Simulation summary

| Compound | Space group | Case | Functional | Average volume per atom [Å3/atom] |
|---|---|---|---|---|
| Ni2VSi | Pmc21 | - | PBEsol | 11.5 |
| TcPdO4 | P21/c | +3% biaxial strain in the (001) plane | PBEsol | 11.2 |